DFT results

Sr3Au8Bi [R3m] / r2SCAN / average Bader volume of Sr 18.2 Å^3 / average Bader volume of Au 23.4 Å^3 / average Bader volume of Bi 29.4 Å^3
δ-alumina trihydrate / r2SCAN / electric field gradient Vzz at Al 0.65 ×10²¹ V/m² / Al quadrupolar asymmetry parameter ηQ 0.70 / Al quadrupolar coupling magnitude 2.29 MHz / Al NQR frequency ν_NQR (highest line) 0.638 MHz